Simulation summary

r2SCAN+rVV10 run on alpha-cristobalite SiO₂ (101) surface carrying 4.9 × 10¹⁴ single silanols/cm², band of the bend of OH bonded to Si (mixed with the Si-O stretch of OH bonded to Si; motion of the slab's own bonds; 2 modes per cell) at the reacting site before the step O-H* + SiMe3(OEt) → O-SiMe2(OEt)* + CH4, in-plane cell area of 1.6 nm² (remark: not checked against measurements) finished: IR intensity per cell with the field normal to the surface = 1.9 km/mol